PBE run on α-O3Rh2, biaxial ε_∥ = +3%, (0001) plane finished: energy relative to the unstrained cell = 18.22 meV/atom, mean in-plane stress, positive in tension = 8.904 GPa
PET-OMat-S (machine-learned potential) run on HfO2 (P42/nmc), -1% uniaxial strain along [001] finished: energy relative to the unstrained cell = 0.910 meV/atom, uniaxial stress, positive in tension = -2.691 GPa